DFT results

| formula | system | functional | remark | result |
|---|---|---|---|---|
| neutral Li atom interacting with a neutral I atom in vacuum | lowest-energy state found, ratio of the interatomic potential to the unscreened nuclear repulsion | scalar-relativistic r2SCAN | not checked against measurements | interatomic screening function at 1.4 Å separation 0.00467; interatomic screening function at 1.5 Å separation 0.00275; interatomic screening function at 1.6 Å separation 0.00116; interatomic screening function at 1.8 Å separation -0.00118; interatomic screening function at 2 Å separation -0.00264 |
| neutral F atom interacting with a neutral Ne atom in vacuum | lowest-energy state found, ratio of the interatomic potential to the unscreened nuclear repulsion | scalar-relativistic r2SCAN | not checked against measurements | interatomic screening function at 1.3 Å separation 0.00577; interatomic screening function at 1.4 Å separation 0.00375; interatomic screening function at 1.5 Å separation 0.00240; interatomic screening function at 1.6 Å separation 0.00151; interatomic screening function at 1.8 Å separation 0.000556; interatomic screening function at 2 Å separation 0.000167 |